the gas-phase dissociation SbCl3(NH3) → SbCl3 + NH3 was studied in B2GP-PLYP-D3(BJ)//ωB97X-D3(BJ) (remark: not checked against measurements), where its 0 K bond dissociation energy equals 0.41 eV.

Within transition-state theory on ωB97M-V//r2SCAN+rVV10, the reaction N-H* + Ti(NMe2)4 → N-Ti(NMe2)3* + HNMe2 (Ti(NMe2)4 = tetrakis(dimethylamido)titanium) at a full inhibitor layer of acetic acid (bound by AcOH + NH2* → C2H3O2* + NH3; 4.3 per nm²), less one molecule per cell, on amorphous Si3N4 with 4.3 NH2 and 4.3 NH per nm² (1.16 nm² cell, gas at 10 Pa) (remark: not checked against measurements; from a constrained structure, not a true saddle; its edge-sharing tetrahedra may be unusually reactive; one patch of a glass that a learned potential made; the slab has a lower form; with estimated vibrations) is found to have a log10 of the site-normalised net rate (s⁻¹) at 150 °C, parallel reactions not considered of -4.3, a log10 of the site-normalised net rate (s⁻¹) at 250 °C, parallel reactions not considered of -4.3 and a log10 of the site-normalised net rate (s⁻¹) at 350 °C, parallel reactions not considered of -4.2.

Cu self-diffusion along the coincidence interface of Cu(111) with Ti(0001) (matched at 4:3 surface cells, rotated by 30°, Ti strained by -0.6% and -0.6%) was studied in PBEsol (remark: the same calculation in r2SCAN missed its lab check; an idealized interface; metastable, as the host can rebuild around the defect), where its E<sub>f</sub>(V_Cu) equals 1.25 eV.

thermal ALD of Ir on Ir(111) from IrH(PF3)4, then N2O (doses: 10 Pa for 2 s then 100 Pa for 10 s, with 5 s purges) was studied in a mean-field microkinetic model on rev-vdW-DF2 (worse than guessing on published processes) (remark: this model missed its lab check; etching; that may be false, as this functional puts deposition too far uphill; the outcome rests on a by-product's vapour pressure, which is very unsure; etching may be this functional's error), where its net areal density of Ir atoms added per cycle at 400 °C equals -0.85 atoms/nm².

Within ωB97X-D3(BJ), the gas-phase oxidative addition Ir(EtCp) + CH3OH → IrH(CH3O)(EtCp) is found to have a ΔS of reaction at 1 bar and 298 K of -186.4 J/(mol K) and a zero-point energy correction to the reaction enthalpy of 2.7 kJ/mol.

Within r2SCAN, the Ta<sub>i</sub> defect in 3C-SiC (F-43m, cubic) (remark: the spin is unsure; a lower state may be missing) is found to have an unpaired electron number in the q = +5 state of 0.0, an unpaired electron number in the q = +4 state of 1, an unpaired electron number in the q = +3 state of 0.0, an unpaired electron number in the q = +2 state of 1, an unpaired electron number in the q = 0 state of 1 and a Ta site-projected magnetic moment inside the PAW augmentation sphere, defect charge +4 of 0.16 Bohr magnetons.

hexagonal close-packed Sr (r2SCAN lattice parameters and atomic positions) was studied in r2SCAN + SOC + Boltzmann transport with a constant mean free path (remark: not checked against measurements), where its orbital contribution to the transverse MR ratio (3-axis avg., B·λ = 100 T·nm) equals 3.8 %, its orbital contribution to the transverse MR ratio (3-axis avg., B·λ = 1000 T·nm) equals 88 %, its longitudinal orbital MR (three-axis average, field × mean free path = 100 T nm) equals 1.4 % and its longitudinal orbital MR (three-axis average, field × mean free path = 1000 T nm) equals 30 %.

the gas-phase reaction SeCl(OMe) → SeCl + OMe was studied in a collision-limit estimate on CCSD(T)//PBE0-D3(BJ) (remark: not checked against measurements), where its upper-limit estimate of log10(k<sub>∞</sub> / s⁻¹) at T = 200 °C equals -8.0, its upper-limit estimate of log10(k<sub>∞</sub> / s⁻¹) at T = 300 °C equals -3.5 and its upper-limit estimate of log10(k<sub>∞</sub> / s⁻¹) at T = 400 °C equals -0.4.

a free-standing (112) film of 5 cation layers cut from tetragonal (P42/nmc) HfO2 (indexed on a 3.6 × 3.6 × 5.2 Å cell, bare, held to its symmetry) was studied in PBEsol on r2SCAN+rVV10 geometries (remark: not checked against measurements; keeps its phase only while its symmetry is held), where its γ<sub>surf</sub> (mean of both faces) equals 1.8 J m⁻², its energy difference E − E<sub>m</sub> (m: bulk monoclinic P21/c phase) equals 939.1 meV per cation and its absolute vacuum-level difference between the two surfaces equals 0.00 eV.

4 W atoms clustered on an α-cristobalite SiO<sub>2</sub>(101) surface having 4.9 single surface hydroxyls (one OH per Si) per nm² (lowest-energy isomer identified, without surface reaction) was studied in r2SCAN+rVV10 (remark: this method missed its lab check; may include a change of the surface itself; rests on an intact structure that is metastable against reacting with the surface), where its cluster binding energy per atom vs. separated adatoms on the surface (positive = bound) equals 3.72 eV, its dissociation energy for loss of one atom as an isolated adatom equals 5.68 eV, its E/atom above the bulk metal equals 4.39 eV, its per-atom atomisation energy of the adsorbed cluster into gas-phase atoms, leaving the clean slab equals 3.96 eV and its energy required to break up into separate 2- and 2-atom clusters on the surface equals 5.67 eV.

Within transition-state theory on rev-vdW-DF2//r2SCAN+rVV10, the reaction [C2H3O2]* + Hf(NMe2)4 → NMe2* + [C2H3O2]Hf(NMe2)3* (Hf(NMe2)4 = tetrakis(dimethylamido)hafnium) at a full inhibitor layer of acetic acid (bound by AcOH + OH* → C2H3O2* + H2O; 5.4 per nm²), less one molecule per cell, on OH-terminated amorphous Al<sub>2</sub>O<sub>3</sub> (7.2 OH nm⁻²) (cell footprint 1.11 nm², gas pressure set to 10 Pa) (remark: not checked against measurements; in the adsorbed product the ligand only bridges to the surface; one patch of a glass that a learned potential made; the reference layer relaxed to a lower form; the slab has a lower form; with estimated vibrations) is found to have a log10 k<sub>r</sub> (reverse reaction, k<sub>r</sub> in s⁻¹) at 250 °C of -1.0.

Within PBE0-D3(BJ)/SMD//B3LYP-D4, the Si-O bond-breaking step in wet etching of SiO<sub>2</sub> (modeled by the SiF<sub>3</sub>-OSi(OH)<sub>3</sub> cluster) by liquid water (extra explicit H2O: 3, medium: pure water, mechanism: associative) (remark: this method missed its lab check) is found to have a ΔG‡ at 25 °C (maximum rise in G from the reactants or any prior minimum) of 28.9 kJ/mol and a log10(k<sub>Eyring</sub>/s⁻¹) per bond at 25 °C in pure water of 7.7.